First-principles data

1. hydroxylated monoclinic HfO2(-111), with 2.3 terminal OH and 2.3 bridging OH per nm², Hf atom (in C9H17HfN2O3; bonded to 2 N and 3 C, and to 2 O of the surface) of the adsorbed product of the step O-Hf(C5H5)(NMe2)2* + O3 → O-Hf(NMe2)2(C5H5O3)* (earlier: HfCp(NMe2)3 binds at O-H and loses NMe2 as HNMe2), coverage 0.76 per nm²: r²SCAN+rVV10 (remark: the product may have lower forms) height h above the top non-H atom of the adsorbate-free slab 0.9 Å
2. α-cristobalite SiO2 (101) with silanol number αOH = 4.9 nm⁻² (single silanols), N atom (in C4H13MoN2; bonded to 2 C and Mo; N-C 1.46 Å, N-Mo 1.90 Å) of the adsorbed product of the step O-Mo(NMe2)3* → O-MoH(NMe2)2* + MeN=CH2 (earlier: Mo(NMe2)4 binds at O-H and loses NMe2 as HNMe2), surface coverage 0.61 nm⁻²: r²SCAN+rVV10 (remark: not fully relaxed in its magnetic state; the product may have lower forms) height h above the top non-H atom of the adsorbate-free slab 1.8 Å
3. surface-hydroxylated (0001) α-Al2O3 (areal density of bridging OH = 15.3 nm⁻²), C atom (in C10H14IrO4; bonded to O and 2 C; C-O 1.28 Å, C-C 1.40 to 1.50 Å; one of 2 alike) of the adsorbed product of the step O-H* + Ir(acac)3 → O-Ir(acac)2* + Hacac, surface coverage 0.73 nm⁻²: r²SCAN+rVV10 (remark: the product may have lower forms) height h above the top non-H atom of the adsorbate-free slab 3.0 Å
4. bare Mo(110), C atom (bonded to H, 2 C and Mo, and to 2 Mo of the surface) of intact adsorbed Mo(C6H6)2, coverage 0.89 per nm²: r²SCAN+rVV10 (remark: partly dissociated, with a bond stretched by over 18%; at best metastable, as a reacted form is lower) height h above the top non-H atom of the adsorbate-free slab 1.9 Å